LiNbO3-type zinc metastannate [R3c]
functional: r2SCAN, under hydrostatic pressure
bulk modulus B under hydrostatic conditions: 193.1 GPa

MnSn2 [I4/mcm]
functional: r2SCAN, under hydrostatic pressure
bulk modulus B under hydrostatic conditions: 56.5 GPa

LiBH₃ [C2/m]
functional: r2SCAN, under hydrostatic pressure
bulk modulus B under hydrostatic conditions: 31 GPa

Al₂ScCON [R3m]
functional: r2SCAN, under hydrostatic pressure
bulk modulus B under hydrostatic conditions: 193 GPa

AlRb₂H₅ [P4/mmm]
functional: r2SCAN, under hydrostatic pressure
bulk modulus B under hydrostatic conditions: 20 GPa

Ti₂Si₂O₇ [C2/m]
functional: r2SCAN, under hydrostatic pressure
bulk modulus B under hydrostatic conditions: 162.2 GPa